Simulation summary

second transition state in the aqueous cleavage of the Sn-O bond of Sn(CH3)(OH)2-OSn(OH)2CH3 (a cluster model of a tin-oxo resist) by HF with H3O⁺, 3 further explicit waters, etchant at 1 mol/L, its parts already together, a path on which the metal first binds the new group; at this point: Sn-O breaks and H transfer by ωB97M-V/SMD//B3LYP-D4 => Sn(central)–O(leaving) Wiberg index 0.09, IAO charge on the central Sn atom 1.90 e, net atomic charge of the leaving O from IAO population analysis -0.89 e